Simulation summary

Crystal, Space group, Theory, Lowest optical phonon at the zone centre (negative if imaginary) [cm⁻¹]
Hf2ZrSe3Te3, P3m1, PBE+D3(BJ), 20.68